DFT results

Calculations on monoclinic Mg<sub>5</sub>ZnO<sub>6</sub> in #12 (ε<sub>biax</sub> = +1% in the (001) plane) with rigid-ion Morse (force field) yield an energy relative to the unstrained cell of 1.938 meV/atom and a mean in-plane stress, positive in tension of 3.212 GPa.